Calculated properties

When Rb3NaI8 (space group Cm) is calculated with PET-OMAD-S (machine-learned potential), the cell volume per atom is 47 A^3/atom. We ran r2SCAN+rVV10+SOC on Pb3Bi2Te6 (space group R-3m) and found that its cell volume per atom is 34 A^3/atom. When cubic ordered Hf<sub>0.5</sub>Zr<sub>0.5</sub>Mo (space group Fm-3m) is calculated with LDA, the cell volume per atom is 17 A^3/atom. When tetragonal Ra<sub>2</sub>AuInO<sub>4</sub> (space group P4/mmm) (+0.75% biaxial strain in the (110) plane) is calculated with r2SCAN+D3(BJ), the cell volume per atom is 19 A^3/atom. We ran PBEsol on LiNO2 (space group Imm2) and found that its cell volume per atom is 10 A^3/atom. We ran GFN1-xTB (tight binding) on monoclinic ordered Ge<sub>0.125</sub>Si<sub>0.875</sub> (space group Cm) and found that its cell volume per atom is 22 A^3/atom. When orthorhombic CrCu<sub>5</sub> (space group Cmmm) is calculated with HSEsol (remark: not the ground state), the cell volume per atom is 12 A^3/atom. When cubic CaMgZnAl (space group F-43m) (at 1.5 GPa) is calculated with PBEsol, the cell volume per atom is 20 A^3/atom.